[PtCl3(H2O)]⁻ in aqueous solution, singlet, square-planar structure / ωB97M-V/SMD//B3LYP-D4 with no outer waters / lowest Wiberg index of any platinum–chlorine bond: 0.46 / maximum Pt–Cl Wiberg bond index: 0.58 / Wiberg bond index for Pt–O(aqua): 0.27